Simulation summary

## CaAl2Si2-type Mg2BaAs2, H_i center, defect formation energy minimized over growth conditions
r2SCAN+rVV10 with HSE06 band edges results
formation energy ΔEf with the Fermi level at the center of the bandgap: 1.36 eV